DFT results

Cd3Hg2S4Te (space group Imm2) by hybrid DFT (HSE06) => computed band gap Eg 0.71 eV
Sr4MgZnSb3As (space group Cm) by DFT (PBEsol) => formation energy from the elements -0.91 eV/atom
GaAl2N3 (010) surface (space group Cc), 9.4-Å-thick slab by DFT (r2SCAN) => γ_surf 2.28 J/m²
BaAgNiF6 (space group C2) by DFT (LDA) => total magnetic moment per atom 0.11 μ_B/atom
RuTeSe (space group P2/m) by TPSS => computed band gap Eg 0.00 eV
V3Cr2Al (space group P4/mmm) by hybrid DFT (HSE06) => density of states within about 0.4 eV of the Fermi energy 0.480 states/eV per atom
CsSnFBr2 (010) surface (space group P21/m), 13.1-Å-thick slab by optB88-vdW (remark: doubtful: the cells may differ in a second way, such as a distortion that only some of them made, so their differences needn't come from the stated change) => EA 2.23 eV
barium platinate (space group P63mc) by DFT (r2SCAN) => arithmetic mean of the Voigt and Reuss shear moduli 27.66 GPa, E_VRH 73.51 GPa, elastic stiffness coefficient c11 115.2 GPa, elastic stiffness coefficient c12 41.36 GPa, elastic stiffness coefficient c13 29.82 GPa, elastic stiffness coefficient c33 234.2 GPa
Zr3Pt3ZnGa2 (space group Amm2) by DFT (PBEsol) => V/N 17.2 Å^3/atom
Mo2Ru3Ni3 (space group P-6m2) by DFT (LDA) => density of states within about 0.4 eV of the Fermi energy 0.833 states/eV per atom
TaNbWSi6 (100) surface (space group Fmm2), 4.6-Å-thick slab by DFT (r2SCAN) => γ_surf 2.11 J/m²
KGeVCl6 (11-20) surface (space group P312), 13.0-Å-thick slab by hybrid DFT (HSE06) => total magnetic moment per atom 0.22 μ_B/atom
Sc6Rh5Ge (space group Immm) by DFT (r2SCAN) => density of states within about 0.4 eV of the Fermi energy 0.450 states/eV per atom
YAu4Sn (space group P4/mmm), neutral tin-site vacancy (V_{Sn}), supercell of 24 atoms by LDA (VWN) => density of states within about 0.4 eV of the Fermi energy 0.381 states/eV per atom
LaScNiS3 (space group P21/m) by hybrid DFT (HSE06) => computed HOMO-LUMO gap 0.000 eV
Pb4CdSTe4 (11-20) surface (space group R-3m), 6.6-Å-thick slab by hybrid DFT (HSE06) => computed band gap Eg 0.71 eV
TaNb2Ge2 (101) surface (space group P4/mbm), 9.4-Å-thick slab by BEEF-vdW => vacuum work function 4.16 eV
FeIr4ZnGa2 (space group P4/mmm), neutral nitrogen interstitial (N_{i}), 32-atom cell, chemical potentials of the pure elements by SevenNet-l3i5 (machine-learned potential) (remark: doubtful: it relaxed to a cell whose proportions differ from the given one's by over 8%) => defect formation energy 1.52 eV
Sc2AsS (space group R-3m) by hybrid DFT (HSE06) => density of states within about 0.4 eV of the Fermi energy 0.320 states/eV per atom
lead palladium oxide (space group Imma), neutral antisite lead on the palladium sublattice (Pb_{Pd}), supercell of 32 atoms by PBEsol+DMFT => largest persistent d-electron local moment in the paramagnet 0.026 Bohr magnetons, largest instantaneous d-shell magnetic moment 0.880 Bohr magnetons
VPt4Pd2 (space group C2/m), neutral V-on-Pt antisite (next to 3 Pd, 8 Pt and 1 V), 28-atom cell, from the pure elements by MACE-MPA-0 (machine-learned potential) => defect formation energy -1.10 eV
CaAu2GeS4 (space group I222) by DFT (PBEsol) => V/N 22.7 Å^3/atom
wurtzite-stannite MgCu2SiSe4, cobalt at the copper position (Co_{Cu}), 1 of 8 replaced by DFT (PBEsol) => total magnetization of the cell 2 Bohr magnetons, maximum site-projected spin moment 1.643 Bohr magnetons
IrSF (space group R3m), Sb substituting for S, 1 in 16 by HSE06+D3(BJ) => computed largest Eg near the Fermi energy 1.878 eV, computed HOMO-LUMO gap 0.000 eV